Simulation summary

formula; space group; theory; remark; BiNbO4–SbNbO4 mixing energy (I41/a endmembers as reference) [meV per atom]
BiSbNb2O8; I-4; HSE06 hybrid DFT; doubtful: it includes the strain energy of another functional's geometry; 2.127